| crystal | symmetry | system | method | remark | result |
|---|---|---|---|---|---|
| 4H-silicon carbide | - | defect pair of a Si-on-C antisite defect and a missing C atom (Si_C–V_C), 4H polytype, charge -1, C1 symmetry, local vibrational mode: the highest of 2, mainly a stretch of Si-Si, in a phonon gap | r²SCAN | its lab check passed, but had no case like this | harmonic wavenumber 658 cm-1; harmonic wavenumber (³⁰Si in place of ²⁸Si at the defect's Si) 648 cm-1; harmonic wavenumber (³⁰Si in place of ²⁸Si at a Si 2.16 Å from the defect's Si) 653 cm-1 |
| C adatom on W(211) | - | - | GGA-PBEsol | - | distance to the nearest W atom (at the easiest hop's saddle) 1.93 Å; height above the clean surface's outermost atom (at the easiest hop's saddle) 1.36 Å; Bader charge (at the easiest hop's saddle) -1.01 e; magnitude of its Hirshfeld spin moment (at the easiest hop's saddle) 0.00 μB |
| V_O with added N near the a-HfO2/a-In3GaZn2O8 interface | - | 0.5 Å into the a-In3GaZn2O8 from interface 2 | HISS | one site in one model; a metastable level in HSE06; the glass itself may hold the carrier; includes a wider rearrangement of the stack; the same calculation in HSE06 missed its lab check | transition level above valence band of amorphous In3GaZn2O8 (+4/+3) 2.36 eV |
| Ge (germanium) | - | defect pair of a substitutional Al dopant and a substitutional Ga dopant (Al_Ge–Ga_Ge), μ_tot(q = -1) = 1 μB, μ_tot(q = -2) = 0 μB | HISS | the pair isn't bound at some charges; such values missed their lab check | effective phonon energy (charge -1, along the -1/-2 configuration coordinate) 18 meV; relaxation energy (charge -2, from the geometry of charge -1) 0.22 eV; Huang Rhys factor (charge -2, from the geometry of charge -1) 10; effective phonon energy (charge -2, along the -1/-2 configuration coordinate) 22 meV; emission width at 0 K (electron capture at charge -1) 0.16 eV |
| adsorbed Au monomer on compressively strained Ta(110) (1.5%, biaxial) | - | - | RPBE | the same calculation in r2SCAN+rVV10 missed its lab check on metal adatoms | adsorption energy from the free atom (negative if bound) -3.692 eV |
| α-quartz SiO2(10-10) at 7.6 vicinal silanol groups/nm² | - | etch step (*O)SiF3 + HCl(g) → *OH + SiClF3(g) (HCl breaking the last Si-O back bond; once the site has reacted with 2 HF), simulation box with 1.31 nm² in-plane area | HSE06-D3(BJ)//r2SCAN+rVV10 with a CCSD(T) cluster correction | not checked against measurements | adsorption energy before reaction (negative if bound) -0.38 eV; reaction energy (from the separated reactants to the separated products) 0.39 eV; reaction energy (from the separated reactants to the adsorbed products, before desorption) 0.10 eV; desorption energy of the gaseous product 0.28 eV |
| anatase TiO2 | I41/amd | Bi on Ti's site, net spin 1 μB at charge 0 and 0 μB at charge -1 | HSE | one charge is never the lowest (negative U); such values missed their lab check | relaxation energy (charge 0, from the geometry of charge -1) 0.90 eV; Huang Rhys factor (charge 0, from the geometry of charge -1) 16; effective phonon energy (charge 0, along the 0/-1 configuration coordinate) 49 meV; relaxation energy (charge -1, from the geometry of charge 0) 0.93 eV; Huang Rhys factor (charge -1, from the geometry of charge 0) 16; effective phonon energy (charge -1, along the 0/-1 configuration coordinate) 49 meV |
| a-InZnO (In:Zn = 5:1) | - | O atom (bonded to 3 In and 2 Zn; 3.33 Å from the defect) at an O vacancy (charge +2; the missing O was bonded to 4 In; nearest metals In at 2.4 Å, In at 2.4 Å, In at 2.5 Å, In at 2.6 Å and Zn at 3.7 Å) | r²SCAN | not checked against measurements; a learned potential made the glass; without the cell's charged background, about 0.2 eV higher per unit of positive charge; with the core hole its sign may differ | initial-state O 1s binding-energy shift (relative to its element's mean in the defect-free film) 0.33 eV; initial-state O 1s binding-energy shift (relative to the same atom without the defect) 0.21 eV |
| the reaction HCOOH* → CHOH* + O* on Mo(110) precovered with 1.1 PhMe per nm² | - | 1.75 nm² cell | RPBE//rev-vdW-DF2 | not checked against measurements | reaction energy (each species adsorbed separately) -1.01 eV |
| Hf(NEtMe)4 adsorbed on hydroxylated rutile SnO2(110), with 4.7 terminal OH and 4.7 bridging OH per nm² | - | coverage 0.58 per nm², intact | rev-vdW-DF2//r2SCAN+rVV10 | not checked against measurements; the gap nearly closes, so it's sensitive to the cell and method; depends on the slab's thickness; at best metastable, as a reacted form is lower in r2SCAN+rVV10 | adsorption energy (negative if bound) -1.33 eV |
| Si–H bond-breaking reaction of the model silicon cluster SiH(SiH3)F-H with OH⁻ in water | - | associative pathway, 3 additional explicit waters, etchant concentration 1 mol/L | DLPNO-CCSD(T)/CBS//B3LYP-D4 plus ωB97M-V/SMD solvation | this method missed its lab check; no saddle was found, so a constrained structure stands in for it | Gibbs energy of the first transition state relative to the separated reactants (Si-O forms and H transfer, 25 °C) 31.6 kJ/mol; Gibbs energy of the second transition state relative to the separated reactants (Si-H breaks, 25 °C) 29.6 kJ/mol |
| Zn substituting for Cu at the coincidence interface of Al-terminated θ-CuAl2(001) with TiN(001) | - | one solute atom per 0.72 nm², matched at 1:4 surface cells, rotated by 0°, TiN strained by 0.3% and 0.3% | r²SCAN | not checked against measurements; an idealized interface, with no sites tried inside the TiN | free-surface segregation energy from a substitutional site in bulk CuAl2 (negative if bound) (solute on the CuAl2 fracture surface) -0.04 eV |